DFT results

| compound | space group | functional | volume per atom [A^3/atom] |
|---|---|---|---|
| SnRbCsCl6 | F-43m | PET-OMat-S (machine-learned potential) | 33 |